DFT results

Q: What does DFT-LDA give for Hf3Si3N8 (Imm2, orthorhombic) (at 16 GPa) (remark: doubtful)?
A: The hole effective mass (harmonic mean over directions) is 0.751 m_0.

Q: What does DFT (PBE) give for RbOH (Cmcm, orthorhombic) (-2% biaxial strain in the (001) plane) (remark: doubtful)?
A: The hole effective mass (harmonic mean over directions) is 2.012 m_0.

Q: What does DFT (PBEsol) give for ZrTiO4 (P-4m2) (remark: doubtful)?
A: The hole effective mass (harmonic mean over directions) is 1.516 m_0.

Q: What does DFT-LDA give for β-GeBr4 (at 1 GPa) (remark: doubtful)?
A: The hole effective mass (harmonic mean over directions) is 1.944 m_0.

Q: What does r2SCAN meta-GGA give for a sheet of SnZnS2 (on the lattice of SnZnSe2)?
A: The hole effective mass (harmonic mean over directions) is 1.296 m_0.

Task: estimate the DFT-LDA result for BaCaOSe (P4/mmm, tetragonal) (at 4.5 GPa) (remark: doubtful).
Answer: hole effective mass (harmonic mean over directions) 0.996 m_0

Q: What does DFT (PBEsol) give for SnSiO3 (P2/c, monoclinic)?
A: The hole effective mass (harmonic mean over directions) is 1.171 m_0.

Task: estimate the DFT (PBEsol) result for Sc2Cd3SnO8 (Cm, monoclinic).
Answer: hole effective mass (harmonic mean over directions) 3.686 m_0

Q: What does LAK give for ordered Si0.625Ge0.375 (P-43m, cubic) (at 2 GPa)?
A: The hole effective mass (harmonic mean over directions) is 0.192 m_0.

Q: What does GLLB-SC give for ScTaO4 (I-4m2, tetragonal) (+3% uniaxial strain along [100], other dimensions held)?
A: The hole effective mass (harmonic mean over directions) is 2.406 m_0.

Task: estimate the DFT (PBEsol) result for α-CsSO2F (Pnma, orthorhombic) (-1% biaxial strain in the (001) plane).
Answer: hole effective mass (harmonic mean over directions) 9.282 m_0, strain energy 0.441 meV per atom and half-trace of the in-plane stress tensor (compression negative) -0.240 GPa

Task: estimate the rev-vdW-DF2 result for PbZnO2 (P4mm, tetragonal) (+1.2% uniaxial strain along [110]) (remark: doubtful).
Answer: hole effective mass (harmonic mean over directions) 0.865 m_0